DFT results

We ran r2SCAN+SOC on negative charge carriers (e⁻) in Ge2Sb2Se5 [#164] (remark: The undoped crystal's own electrons and holes change the coefficient by 10 μV/K or more up to 10¹⁹ per cm³ at 600 K and up to 10¹⁹ at 900 K, and the second set's often at heavier doping and lower temperature too. Those values, of which some even have their sign reversed, hang on the gap, and on giving electrons and holes the same relaxation time. r2SCAN usually makes a gap too narrow. HSE06 gives these bands a gap of 0.38 eV) and found that its thermopower at 600 K for a doping level of 1e+21 cm⁻³ is -84 uV/K. When holes in BiInS2 [C2/c] is calculated with HSE06+SOC, the thermopower at 600 K for a doping level of 1e+18 cm⁻³ is -3 uV/K, the thermopower at 600 K for a doping level of 1e+19 cm⁻³ is -3 uV/K, the thermopower at 600 K for a doping level of 1e+20 cm⁻³ is -3 uV/K and the thermopower at 600 K for a doping level of 1e+21 cm⁻³ is -5 uV/K. When hole transport in ZnS [#156] is calculated with HSE06+SOC, the thermopower at 600 K for a doping level of 1e+18 cm⁻³ is 664 uV/K, the thermopower at 600 K for a doping level of 1e+19 cm⁻³ is 467 uV/K, the thermopower at 600 K for a doping level of 1e+20 cm⁻³ is 276 uV/K and the thermopower at 600 K for a doping level of 1e+21 cm⁻³ is 114 uV/K. When negative charge carriers (e⁻) in Re4Si7 [#8] is calculated with r2SCAN+SOC (remark: The undoped crystal's own electrons and holes change the coefficient by 10 μV/K or more up to 10²⁰ per cm³ at 300 K, up to 10²⁰ at 600 K and up to 10²⁰ at 900 K, and the second set's often at heavier doping and lower temperature too. Those values, of which some even have their sign reversed, hang on the overlap, and on giving electrons and holes the same relaxation time. HSE06 gives these bands a gap of 0.25 eV), the thermopower at 600 K for a doping level of 1e+19 cm⁻³ is -9 uV/K. When hole transport in BaCu2O4 [#88] is calculated with HSE06+SOC, the thermopower at 600 K for a doping level of 1e+18 cm⁻³ is 819 uV/K, the thermopower at 600 K for a doping level of 1e+19 cm⁻³ is 620 uV/K, the thermopower at 600 K for a doping level of 1e+20 cm⁻³ is 422 uV/K and the thermopower at 600 K for a doping level of 1e+21 cm⁻³ is 225 uV/K. When hole transport in Mg2AuAlSe4 [#121] is calculated with HSE06+SOC, the thermopower at 600 K for a doping level of 1e+18 cm⁻³ is 793 uV/K, the thermopower at 600 K for a doping level of 1e+19 cm⁻³ is 595 uV/K, the thermopower at 600 K for a doping level of 1e+20 cm⁻³ is 396 uV/K and the thermopower at 600 K for a doping level of 1e+21 cm⁻³ is 198 uV/K. We ran HSE06+SOC on hole transport in K2PdBr4 [#123] and found that its thermopower at 600 K for a doping level of 1e+18 cm⁻³ is 768 uV/K, its thermopower at 600 K for a doping level of 1e+19 cm⁻³ is 570 uV/K, its thermopower at 600 K for a doping level of 1e+20 cm⁻³ is 372 uV/K and its thermopower at 600 K for a doping level of 1e+21 cm⁻³ is 180 uV/K. When negative charge carriers (e⁻) in Y3WB7 [#63] is calculated with r2SCAN+SOC (remark: The undoped crystal's own electrons and holes change the coefficient by 10 μV/K or more up to 10²¹ per cm³ at 300 K, up to 10²¹ at 600 K and up to 10²¹ at 900 K, and the second set's often at heavier doping and lower temperature too. Those values hang on the overlap, and on giving electrons and holes the same relaxation time. r2SCAN can close a real gap. HSE06 gives these bands no gap), the thermopower at 600 K for a doping level of 1e+19 cm⁻³ is -8 uV/K. When hole transport in NbNiTe5 [#63] is calculated with r2SCAN+SOC (remark: The undoped crystal's own electrons and holes change the coefficient by 10 μV/K or more up to 10²¹ per cm³ at 300 K, up to 10²¹ at 600 K and up to 10²¹ at 900 K, and the second set's often at heavier doping and lower temperature too. Those values, of which some even have their sign reversed, hang on the overlap, and on giving electrons and holes the same relaxation time. r2SCAN can close a real gap. HSE06 gives these bands no gap), the thermopower at 600 K for a doping level of 1e+18 cm⁻³ is -1 uV/K, the thermopower at 600 K for a doping level of 1e+19 cm⁻³ is -1 uV/K, the thermopower at 600 K for a doping level of 1e+20 cm⁻³ is -2 uV/K and the thermopower at 600 K for a doping level of 1e+21 cm⁻³ is -2 uV/K. We ran HSE06+SOC on hole transport in Li4GeO4 [#63] and found that its thermopower at 600 K for a doping level of 1e+18 cm⁻³ is 814 uV/K, its thermopower at 600 K for a doping level of 1e+19 cm⁻³ is 616 uV/K, its thermopower at 600 K for a doping level of 1e+20 cm⁻³ is 420 uV/K and its thermopower at 600 K for a doping level of 1e+21 cm⁻³ is 238 uV/K. When holes in LaCuSi [P63/mmc] is calculated with HSE06+SOC, the thermopower at 600 K for a doping level of 1e+21 cm⁻³ is -10 uV/K. We ran r2SCAN+SOC on negative charge carriers (e⁻) in elpasolite Cs2NaLaCl6 (remark: The electrons are so heavy that they may hop rather than move in bands, which the calculation assumes) and found that its thermopower at 600 K for a doping level of 1e+18 cm⁻³ is -928 uV/K, its thermopower at 600 K for a doping level of 1e+19 cm⁻³ is -730 uV/K and its thermopower at 600 K for a doping level of 1e+21 cm⁻³ is -329 uV/K.